At the HSE06 on r2SCAN geometries level, an ordered alloy with Si substituting for 1 of 8 Ga atoms in gallium monoarsenide (GaAs) (F-43m) (neutral Ga7SiAs8 cell of symmetry F-43m, in tension along [111], other stresses relaxed) (remark: on a coarse k-mesh that may miss the band edges) shows a band gap at the r2SCAN peak stress (highest occupied to lowest unoccupied level, zero if the solute adds carriers) of 0.00 eV.
At the DFT (r2SCAN) level, SiC (P63mc) (4H polytype, in biaxial tension in (10-10), equal strains in the plane, free along its normal) (remark: on a k-mesh that may miss the band edges) shows a theoretical band gap at 10% biaxial strain of 1.38 eV, a theoretical band gap at 12% biaxial strain of 1.21 eV and a theoretical band gap at 14% biaxial strain of 1.06 eV.
At the HSE06 on r2SCAN geometries level, an ordered alloy with Zn substituting for 1 of 8 Al atoms in aluminium nitride (AlN) (P63mc) (wurtzite structure, neutral Al7ZnN8 cell of symmetry P3m1, in tension along [0001], other stresses relaxed) (remark: on a coarse k-mesh that may miss the band edges) shows a band gap at the r2SCAN peak stress (highest occupied to lowest unoccupied level, zero if the solute adds carriers) of 0.00 eV.
At the DFT (r2SCAN) level, carbon (C) (Fd-3m) (under a constant hydrostatic pressure of 4 GPa, in tension along [100], other stresses relaxed, stress and strain counted from the hydrostatic state) (remark: on a k-mesh that may miss the band edges; past the first instability in r2SCAN) shows a theoretical E_g at 32.5% strain in tension of 0.70 eV, a theoretical E_g at 35% strain in tension of 0.31 eV, a theoretical E_g at 37.5% strain in tension of 0.00 eV, a theoretical E_g at 40% strain in tension of 0.00 eV and a theoretical E_g at 42.5% strain in tension of 0.00 eV.
At the HSE06 on r2SCAN geometries level, lithium metaniobate (LiNbO3) (R3c) (LiNbO3-type structure, in tension along [10-1-1], other stresses relaxed) (remark: on a coarse k-mesh that may miss the band edges) shows an energy gap E_g at the strain of maximum r2SCAN stress of 4.71 eV.
According to DFT (r2SCAN), the Σ43 (761)[-111] symmetric tilt grain boundary in diamond-cubic Si (remark: from thin grains and few k-points, so it can be tenths of an eV off; may depend on the cell's size) has a theoretical forbidden gap of 0.91 eV.
According to HSE06 on r2SCAN geometries, calcium difluoride (CaF2) (Fm-3m) (fluorite-type structure, in tension along [110], other stresses relaxed) (remark: past the first instability in r2SCAN; on a coarse k-mesh that may miss the band edges) has an energy gap E_g at the strain of maximum r2SCAN stress of 8.32 eV.